{"formula": "ordered Si0.5Sn0.5", "sg": "Cm", "case": "+1.5% uniaxial strain parallel to [010]", "xc": "r²SCAN", "volume per atom [A^3/atom]": 27.1}
{"formula": "ordered Cs0.25K0.75HgSb", "sg": "P2/m", "case": "+3% uniaxial strain parallel to [100]", "xc": "GGA-PBE", "volume per atom [A^3/atom]": 38.5}